Calculations on the band of the torsion of OH bonded to Hf (mixed with the motion of the slab's own bonds; one mode per cell) at the reacting site before the step O-H* + Hf(OMe)4 → O-Hf(OMe)3* + MeOH on hydroxylated monoclinic HfO$_2$(-111) with terminal and bridging OH densities of 2.3 and 2.3 nm⁻² respectively (cell area 1.3 nm²) with PBEsol (remark: such values missed their lab check in r2SCAN+rVV10; less sure, as it couples to atoms that were held) yield a ν̃_harm of 553 1/cm. With PBEsol, we obtain for the band of the bend of SH bonded to Hf (mixed with the torsion of OH bonded to Si; one mode per cell) at the reacting site after the step O-HfCl3* + H2S → O-HfCl2(SH)* + HCl (earlier: HfCl4 binds at O-H and loses Cl as HCl) on hydroxylated α-cristobalite SiO$_2$(101) (single silanols, 4.9 OH/nm²) (cell area 1.6 nm²) (remark: such values missed their lab check in r2SCAN+rVV10; the product may have lower forms) a ν̃_harm of 567 1/cm. Calculations on the band of the rock of PH2 bonded to Ge (one mode per cell) at the reacting site after the step PH3(g) → PH2* + H* (at the two atoms of one dimer (bare Ge and bare Ge)) on clean Si(001)-2×1 (2.4 nm² cell) with PBEsol (remark: the product may have lower forms) yield a ν̃_harm of 657 1/cm. Calculations on a defect pair of phosphorus on the silicon site and phosphorus on the silicon site in β-N$_4$Si$_3$ [P6$_3$/m] (charge -2, C1 symmetry, local vibrational mode: the 3rd highest of 4 found about its light atoms, in a phonon gap) with PBEsol at r2SCAN's lattice (remark: its lab check passed, but had no case like this; further local modes may be missing) yield a ν$_{harm}$ of 790 1/cm. With HSE06 at r2SCAN's lattice, we obtain for a defect pair of nitrogen on the oxygen site and nitrogen on the oxygen site in α-Al$_2$O$_3$ (charge 0, C1 symmetry, local vibrational mode: the only one, shared by the defect's N and N) (remark: its lab check passed, but had no case like this; may lie within the host's longitudinal optical band) a ν$_{harm}$ of 910 1/cm. With r2SCAN+rVV10, we obtain for the band of the rock of CH3 bonded to C (mixed with the rock of CH2 bonded to C and N; the 3rd highest in wavenumber of 3 such; 2 modes per cell) at the reacting site after the step N-H* + Hf(NEtMe)4 → N-Hf(NEtMe)3* + HNEtMe on saturated AlN(10-10) with one Al–NH$_2$ bond per topmost Al and one N–H bond per topmost N (cell area 0.9 nm²) (remark: noisy force constants; the product may have lower forms) a harmonic freq. (intensity-weighted avg.) of 788 1/cm and a harmonic freq. (deuterated, H → D) of 581 1/cm. With r2SCAN+rVV10, we obtain for the band of the C-H stretch of CH bonded to three Si (one mode per cell) at the reacting site after the step SiH4(g) → SiH3* + H* (at an atom of a step's edge and the lower terrace's nearest (bare Si and bare C); with very narrow terraces) on otherwise H-covered 4H-SiC(000-1) with bilayer steps (cell area 2.6 nm²) (remark: the product may have lower forms) a ν̃_harm of 3019 1/cm, a Morse-corrected vibrational frequency of 2889 1/cm and a harmonic freq. (deuterated, H → D) of 2214 1/cm.